First-principles data

4H-silicon carbide, pair made of aluminum incorporated on the silicon sublattice and vanadium incorporated on the silicon sublattice, 4H polytype, charge -1, spin 1/2, on the hexagonal site of Si and the quasi-cubic site of Si, about Cs symmetry, nucleus: V with 4 C at 1.92 to 1.98 Å, part of the defect and with the most spin by DD-PBE0 on HSE06 geometries (remark: transition-metal guests' couplings missed their lab check; the orbital term is left out, and may be large) → ⁵¹V isotropic HFCC -62.1 MHz, dipolar ⁵¹V hyperfine coupling T (A∥ = a_iso + 2T) -90.5 MHz